When cubic AcTe [Pm-3m] is calculated with DFT (LDA), the magnetic moment per atom is 0.00 μ_B/atom.

We ran DFT-r2SCAN on orthorhombic PrRh2B2 [Fddd] (remark: 4f moments left out) and found that its magnetic moment per atom is 0.00 μ_B/atom.

When CsPt3Ag2 [P6/mmm] is calculated with DFT-PBE, the magnetic moment per atom is 0.00 μ_B/atom.